4H-silicon carbide, defect pair of an Al substitutional on Si and a Ge substitutional on Si, 4H polytype, charge 0, spin 1/2, on the hexagonal site of Si and the hexagonal site of Si, about C1 symmetry, nucleus: Si with 4 C at 1.88 to 1.89 Å, 7.88 Å from the atom with the most spin by PBEsol on HSE06 geometries (remark: probably depends on the cell's size; rough, as it's sensitive to the k-mesh; the isotropic part lacks core polarization) -> ²⁹Si Fermi contact term 6.12 MHz, A_dip(²⁹Si) (A∥ = A_iso + 2A_dip) -1.53 MHz